First-principles data

OH/H-terminated Si(100)-(2×1) (one of each per dimer, all OH on the same side of the dimer row), surface Si atom (bonded to H and 2 Si, and to O of the adsorbate; 1.5 Å below the adsorbate-free surface's top heavy atom) beside reacted SO2 (inserted into a surface Si-Si bond), θ = 0.85 nm⁻² by r²SCAN+rVV10 (remark: the surface is metastable, as it has a lower form; other products may be lower) => Si–H bond length 1.49 Å, shortest Si–Si bond length 2.34 Å, max. Si-Si bond distance 2.35 Å, Si–O(ads) bond length 1.69 Å